{"formula": "a-InGaO (In:Ga = 2:1)", "case": "O atom (neighbours In at 2.06 Å (which has 5 O), In at 2.11 Å (5 O), In at 2.15 Å (5 O)), pristine, quenched model 6, 1 eV broadening, energies calibrated against the measured ZnO peak", "xc": "r2SCAN with half a core hole", "remark": "such values missed their lab check; a learned potential made the glass", "X-ray absorption onset E_onset at the O K edge (0.25 Mb criterion) [eV]": 530.99, "O K-edge XAS centroid (528–548 eV) [eV]": 538.23, "energy position of peak 1 of 2 in the O K-edge X-ray absorption near-edge structure [eV]": 533.3, "E_peak (O K-edge XAS, 2nd of 2 peaks) [eV]": 537.7}